DFT results

TaMoRu2Ni2Si6 in Cm; mBEEF (remark: doubtful: it includes the strain energy of another functional's geometry); energy of mixing from TaRuNiSi3 and MoRuNiSi3 in the R3m structure: 2.605 meV/atom